DFT results

BEEF-vdW predicts that PdSiGe2P2 [P1] has an enthalpy of formation of -0.15 eV/atom. r2SCAN gives a neutral Sn-on-Sr antisite in SrLaFeSnO6 [Pc] (40-atom cell) (remark: not the ground state) a net spin magnetization integrated over the cell of 20 Bohr magnetons and a largest atomic spin magnetic moment of 4.050 Bohr magnetons. HSE06 predicts that Zr substituting for Ti in TiRuPtAl [P4mm] (1 in 8) (remark: doubtful: it includes the strain energy of another functional's geometry) has a substitution energy E_sub of 0.43 eV. PBEsol gives In4SbTe3 [I4/mmm] an enthalpy of formation of -0.23 eV/atom. r2SCAN gives Pd incorporated on the Rh sublattice (5-fold site) in La2MnRh3Sb4 [C222] (1 out of 9) a unit cell dimension a of 6.445 Å, a b-axis length of 6.461 Å, a cell parameter along the c axis of 10.73 Å, an avg. dopant–NN distance (5 neighbors) of 2.681 Å and a relative variation of the volume per atom of 0.461 %. r2SCAN+SOC predicts that the (11-20) surface plane of KLaSSe [R3m] (film thickness 6.5 Å) has an IP of 4.28 eV. PBEsol predicts that a slab model of the (111) surface of Cs2MnBr6 (roughly 12 angstroms thick, using the ordered phase's crystallographic axes, outermost cesium atoms replaced by thallium) has a total magnetic moment per atom of 0.33 μ_B/atom. HSE12s predicts that the (010) surface plane of RaAg2SnS4 [I222] (film thickness 14.5 Å) has a theoretical min. direct gap of 2.187 eV.